Calculated properties

1. monoclinic HfO2 (P21/c), interstitial O next to interstitial O: HSE06 (remark: O_i–O_i(-4) may not be converged) binding energy (positive if they attract) (Fermi level at mid-gap) -0.47 eV, binding energy (positive if they attract) (Fermi level at the conduction band's bottom) -0.47 eV